Simulation summary

formula & space group & system & theory & remark & calculated VBM–CBM gap [eV] & lab value \\
\hline
trigonal In$_{4}$SSe$_{3}$ & P3m1, trigonal & - & HSE06 hybrid DFT & - & 1.23 & - \\
monoclinic GeIn$_{2}$O$_{7}$Si & Cm, monoclinic & -2.25% biaxial strain in the (001) plane & DFT-LDA & - & 2.46 & - \\
Al3InP4 & Amm2 & +1.5% uniaxial strain along [100] & HSE06@PBE & - & 2.23 & - \\
beta-N$_{4}$Si$_{3}$ & - & started as P63 & HSE06 hybrid DFT & - & 5.70 & N4Si3 (amorphous): band gap = 5.0 eV (298 K) \\
monoclinic ScIn$_{2}$AlO$_{6}$ (scandium indium aluminum oxide) & Cm, monoclinic & - & DFT (PBE) & - & 2.10 & - \\
rhombohedral Mg$_{2}$Sn$_{2}$As$_{3}$ (magnesium tin arsenide) & R3m, rhombohedral & -3% biaxial strain in the (10-10) plane & r2SCAN meta-GGA & - & 0.00 & - \\
Sn2CO2 & I-4m2 & - & PBE+D3(BJ) & doubtful: the gap is so narrow that the bands may be crossed or inverted & 0.14 & - \\
tetragonal Ba$_{2}$Zr$_{2}$Co$_{3}$O$_{8}$ (barium zirconium cobalt oxide) & I4/mmm, tetragonal & - & DFT (PBEsol) & - & 0.00 & - \\